Relaxed structures from a DFT study of the reaction NH2N(CH3)2(g) → NH2* + N(CH3)2* (dissociative adsorption; NH2 goes to the N rest atom and N(CH3)2 to the Al adatom) at an adatom and the nearest rest atom (bare Al and bare N) on clean AlN(000-1)-2×2 with Al adatoms

They can include metastable forms and reference structures, such as a clean host or a free molecule. Learned potentials proposed many of the starting structures, and made any amorphous part.

A slab (Al51C2H26N53), relaxed in r2SCAN+rVV10 with the first 45 atoms held:
132
Lattice="10.7519 0 0 -5.3759 9.3114 0 0 0 27.5" pbc="T T F"
H 0.842 0.057 6
H 2.317 0.795 6
H 7.594 2.252 6
H 6.218 3.161 6
H 7.692 3.899 6
H 2.218 5.356 6
H 0.842 6.265 6
H 2.317 7.003 6
H -3.158 8.459 6
N 1.792 0 6.337
N 7.168 3.104 6.337
N 1.792 6.208 6.337
H 7.168 0 6.707
H -0.896 1.552 6.707
H 4.48 1.552 6.707
H 1.792 3.104 6.707
H -0.896 4.656 6.707
H 4.48 4.656 6.707
H -3.584 6.208 6.707
H -0.896 7.76 6.707
H 4.48 7.76 6.707
Al 1.792 0 8.287
Al 7.168 0 8.287
Al -0.896 1.552 8.287
Al 4.48 1.552 8.287
Al 1.792 3.104 8.287
Al 7.168 3.104 8.287
Al -0.896 4.656 8.287
Al 4.48 4.656 8.287
Al -3.584 6.208 8.287
Al 1.792 6.208 8.287
Al -0.896 7.76 8.287
Al 4.48 7.76 8.287
N 3.584 0 8.875
N 8.96 0 8.875
N 0.896 1.552 8.875
N 6.272 1.552 8.875
N -1.792 3.104 8.875
N 3.584 3.104 8.875
N 0.896 4.656 8.875
N 6.272 4.656 8.875
N -1.792 6.208 8.875
N 3.584 6.208 8.875
N -4.48 7.76 8.875
N 0.896 7.76 8.875
Al 8.96 0.001 10.756
Al 0.897 1.55 10.751
Al 6.274 1.554 10.766
Al 3.584 3.104 10.757
Al 8.957 3.102 10.764
Al 0.899 4.657 10.766
Al 6.273 4.654 10.752
Al -1.793 6.209 10.755
Al 3.582 6.206 10.766
Al -4.477 7.761 10.766
Al 0.897 7.758 10.751
Al -1.794 9.31 10.766
N 1.786 0.01 11.385
N 4.481 1.549 11.355
N -0.884 1.554 11.382
N 1.785 3.092 11.379
N 7.162 3.114 11.388
N -0.897 4.654 11.351
N 4.494 4.656 11.381
N 1.786 6.219 11.382
N 7.162 6.197 11.385
N -0.884 7.759 11.382
N 4.481 7.759 11.355
N 1.785 9.302 11.381
Al 4.479 1.554 13.227
Al -0.894 4.655 13.218
Al 4.479 7.756 13.226
Al 1.783 0.012 13.271
Al -0.88 1.552 13.268
Al 1.786 3.089 13.265
Al 7.16 3.12 13.275
Al 4.495 4.655 13.268
Al 1.786 6.222 13.268
Al 7.16 6.191 13.272
Al -0.88 7.759 13.267
Al 1.784 9.3 13.266
N 8.958 0.004 13.82
N 6.276 1.553 13.821
N -1.791 3.103 13.824
N 3.582 3.107 13.815
N 0.897 4.656 13.805
N -1.791 6.208 13.824
N 3.583 6.204 13.816
N -4.476 7.758 13.822
N -1.794 9.307 13.821
N 0.895 1.549 14.016
N 6.272 4.656 14.025
N 0.894 7.763 14.013
Al 3.643 0.102 15.676
Al 6.154 1.556 15.675
Al 3.626 3.025 15.678
Al -1.729 3.207 15.679
Al 0.81 4.656 15.659
Al -1.729 6.103 15.679
Al 3.627 6.287 15.678
Al 6.154 7.756 15.676
Al 3.643 9.209 15.674
Al 0.907 1.567 15.994
Al 6.25 4.655 16.012
Al 0.908 7.747 15.988
N 4.474 1.562 16.254
N -0.874 4.654 16.274
N 4.474 7.749 16.256
N 7.228 0.105 16.429
N 9.737 1.553 16.434
N 7.231 3.001 16.432
N 1.848 3.211 16.421
N 4.349 4.655 16.442
N 1.85 6.104 16.418
N -3.52 6.31 16.433
N -1.013 7.756 16.436
N -3.523 9.205 16.431
Al 8.063 1.551 17.233
Al -2.689 7.759 17.235
Al 2.679 4.654 17.306
H 0.33 4.196 18.608
H 0.585 5.76 18.649
N 2.186 4.707 19.195
N 0.728 4.92 19.217
H 1.973 2.631 19.348
H 2.618 6.755 19.315
H 3.531 3.265 19.9
C 2.456 3.439 19.897
H 3.884 5.681 19.937
C 2.808 5.848 19.892
H 2.066 3.497 20.915
H 2.384 5.938 20.894

A slab (Al51C2H26N53), relaxed in r2SCAN+rVV10 with the first 45 atoms held:
132
Lattice="10.7519 0 0 -5.3759 9.3114 0 0 0 27.5" pbc="T T F"
H 0.842 0.057 6
H 2.317 0.795 6
H 7.594 2.252 6
H 6.218 3.161 6
H 7.692 3.899 6
H 2.218 5.356 6
H 0.842 6.265 6
H 2.317 7.003 6
H -3.158 8.459 6
N 1.792 0 6.337
N 7.168 3.104 6.337
N 1.792 6.208 6.337
H 7.168 0 6.707
H -0.896 1.552 6.707
H 4.48 1.552 6.707
H 1.792 3.104 6.707
H -0.896 4.656 6.707
H 4.48 4.656 6.707
H -3.584 6.208 6.707
H -0.896 7.76 6.707
H 4.48 7.76 6.707
Al 1.792 0 8.287
Al 7.168 0 8.287
Al -0.896 1.552 8.287
Al 4.48 1.552 8.287
Al 1.792 3.104 8.287
Al 7.168 3.104 8.287
Al -0.896 4.656 8.287
Al 4.48 4.656 8.287
Al -3.584 6.208 8.287
Al 1.792 6.208 8.287
Al -0.896 7.76 8.287
Al 4.48 7.76 8.287
N 3.584 0 8.875
N 8.96 0 8.875
N 0.896 1.552 8.875
N 6.272 1.552 8.875
N -1.792 3.104 8.875
N 3.584 3.104 8.875
N 0.896 4.656 8.875
N 6.272 4.656 8.875
N -1.792 6.208 8.875
N 3.584 6.208 8.875
N -4.48 7.76 8.875
N 0.896 7.76 8.875
Al 8.959 0.001 10.757
Al 0.897 1.55 10.751
Al 6.275 1.553 10.764
Al 3.583 3.105 10.756
Al 8.957 3.102 10.765
Al 0.898 4.658 10.766
Al 6.273 4.654 10.751
Al -1.792 6.209 10.757
Al 3.581 6.207 10.766
Al -4.477 7.761 10.766
Al 0.897 7.758 10.752
Al -1.794 9.309 10.764
N 1.787 0.01 11.386
N 4.482 1.549 11.351
N -0.884 1.553 11.381
N 1.784 3.093 11.379
N 7.162 3.113 11.386
N -0.897 4.654 11.355
N 4.493 4.657 11.379
N 1.786 6.219 11.384
N 7.161 6.198 11.382
N -0.883 7.761 11.384
N 4.481 7.759 11.355
N 1.785 9.301 11.384
Al 4.479 1.553 13.218
Al -0.893 4.656 13.226
Al 4.478 7.757 13.226
Al 1.784 0.014 13.271
Al -0.881 1.55 13.267
Al 1.783 3.091 13.265
Al 7.16 3.118 13.271
Al 4.496 4.657 13.265
Al 1.785 6.22 13.272
Al 7.162 6.194 13.267
Al -0.878 7.761 13.272
Al 1.782 9.297 13.271
N 3.584 0 13.824
N 8.957 0.003 13.82
N 6.272 1.552 13.824
N 3.584 3.104 13.805
N 8.958 3.1 13.821
N 0.899 4.656 13.816
N -1.793 6.212 13.82
N 3.582 6.204 13.816
N -4.475 7.759 13.821
N 0.894 1.549 14.014
N 6.276 4.656 14.015
N 0.896 7.76 14.025
Al 3.644 0.106 15.679
Al 6.151 1.553 15.678
Al 3.627 3.03 15.659
Al -1.732 3.206 15.675
Al 0.806 4.652 15.678
Al -1.729 6.107 15.675
Al 3.632 6.284 15.678
Al 6.154 7.759 15.676
Al 3.64 9.207 15.674
Al 0.902 1.569 15.991
Al 6.254 4.658 15.993
Al 0.907 7.74 16.011
N 4.47 1.571 16.272
N -0.884 4.655 16.255
N 4.474 7.749 16.255
N 7.225 0.106 16.433
N 9.734 1.551 16.43
N 7.226 3 16.435
N 1.854 3.206 16.421
N 4.36 4.651 16.421
N 1.857 6.094 16.44
N -3.523 6.313 16.43
N -1.017 7.763 16.432
N -3.522 9.21 16.436
Al 8.065 1.551 17.234
Al -2.687 7.758 17.234
Al 2.692 4.651 17.306
H 3.013 2.308 18.646
H 4.426 3.03 18.623
N 3.601 2.919 19.222
N 2.923 4.228 19.196
H 1.015 3.372 19.335
H 4.729 5.276 19.331
C 1.636 4.07 19.898
H 1.136 5.038 19.925
C 3.798 5.189 19.891
H 3.305 6.161 19.902
H 1.815 3.694 20.907
H 3.993 4.838 20.906

A slab (Al51C2H26N53), relaxed in r2SCAN+rVV10 with the first 45 atoms held:
132
Lattice="10.7519 0 0 -5.3759 9.3114 0 0 0 27.5" pbc="T T F"
H 0.842 0.057 6
H 2.317 0.795 6
H 7.594 2.252 6
H 6.218 3.161 6
H 7.692 3.899 6
H 2.218 5.356 6
H 0.842 6.265 6
H 2.317 7.003 6
H -3.158 8.459 6
N 1.792 0 6.337
N 7.168 3.104 6.337
N 1.792 6.208 6.337
H 7.168 0 6.707
H -0.896 1.552 6.707
H 4.48 1.552 6.707
H 1.792 3.104 6.707
H -0.896 4.656 6.707
H 4.48 4.656 6.707
H -3.584 6.208 6.707
H -0.896 7.76 6.707
H 4.48 7.76 6.707
Al 1.792 0 8.287
Al 7.168 0 8.287
Al -0.896 1.552 8.287
Al 4.48 1.552 8.287
Al 1.792 3.104 8.287
Al 7.168 3.104 8.287
Al -0.896 4.656 8.287
Al 4.48 4.656 8.287
Al -3.584 6.208 8.287
Al 1.792 6.208 8.287
Al -0.896 7.76 8.287
Al 4.48 7.76 8.287
N 3.584 0 8.875
N 8.96 0 8.875
N 0.896 1.552 8.875
N 6.272 1.552 8.875
N -1.792 3.104 8.875
N 3.584 3.104 8.875
N 0.896 4.656 8.875
N 6.272 4.656 8.875
N -1.792 6.208 8.875
N 3.584 6.208 8.875
N -4.48 7.76 8.875
N 0.896 7.76 8.875
Al 8.959 0.001 10.757
Al 0.897 1.55 10.751
Al 6.275 1.553 10.764
Al 3.583 3.105 10.756
Al 8.957 3.103 10.766
Al 0.898 4.658 10.766
Al 6.273 4.654 10.751
Al -1.792 6.209 10.757
Al 3.581 6.207 10.766
Al -4.477 7.761 10.766
Al 0.897 7.758 10.752
Al -1.794 9.309 10.764
N 1.787 0.01 11.386
N 4.482 1.549 11.351
N -0.884 1.553 11.381
N 1.784 3.093 11.379
N 7.162 3.113 11.385
N -0.896 4.655 11.355
N 4.493 4.657 11.379
N 1.785 6.219 11.384
N 7.161 6.198 11.382
N -0.883 7.761 11.384
N 4.481 7.759 11.355
N 1.785 9.301 11.384
Al 4.479 1.553 13.218
Al -0.893 4.656 13.227
Al 4.479 7.757 13.226
Al 1.784 0.014 13.271
Al -0.881 1.55 13.267
Al 1.782 3.091 13.265
Al 7.16 3.118 13.27
Al 4.496 4.657 13.265
Al 1.785 6.22 13.272
Al 7.162 6.194 13.267
Al -0.878 7.761 13.272
Al 1.782 9.296 13.271
N 3.584 0.001 13.825
N 8.957 0.003 13.82
N 6.272 1.552 13.824
N 3.583 3.104 13.804
N 8.958 3.099 13.82
N 0.9 4.656 13.817
N -1.793 6.212 13.82
N 3.582 6.204 13.816
N -4.475 7.76 13.822
N 0.894 1.549 14.014
N 6.276 4.656 14.014
N 0.896 7.76 14.025
Al 3.644 0.106 15.68
Al 6.152 1.554 15.678
Al 3.626 3.03 15.658
Al -1.733 3.206 15.674
Al 0.807 4.653 15.68
Al -1.73 6.107 15.674
Al 3.632 6.284 15.677
Al 6.154 7.759 15.676
Al 3.64 9.207 15.675
Al 0.902 1.569 15.991
Al 6.254 4.658 15.992
Al 0.908 7.74 16.012
N 4.47 1.572 16.273
N -0.885 4.656 16.252
N 4.474 7.749 16.255
N 7.226 0.106 16.432
N 9.734 1.551 16.429
N 7.226 3 16.434
N 1.854 3.206 16.421
N 4.361 4.65 16.418
N 1.859 6.094 16.442
N -3.523 6.313 16.431
N -1.016 7.763 16.433
N -3.522 9.211 16.437
Al 8.065 1.551 17.234
Al -2.687 7.758 17.235
Al 2.696 4.649 17.308
H 4.363 2.922 18.582
H 2.911 2.292 18.66
N 3.553 2.87 19.21
N 2.95 4.214 19.195
H 4.819 5.151 19.285
H 0.993 3.487 19.372
C 1.675 4.13 19.93
C 3.896 5.127 19.863
H 3.465 6.128 19.874
H 1.244 5.128 19.992
H 1.855 3.72 20.925
H 4.088 4.771 20.878
